| crystal | case | method | remark | mean length of the stretching bonds [Å] |
|---|---|---|---|---|
| Si(001)-2×1 with adsorbed H on all spectator sites | band of the Sn-Si stretch of SiH2 bonded to Cl and Sn (one mode per cell) at the reacting site after the step SiH2Cl2(g) → SiH2Cl* + Cl* (at the two atoms of one dimer (bare Si and bare Sn)), slab model with a cell area of 2.4 nm² | rev-vdW-DF2 | the product may have lower forms | 2.582 |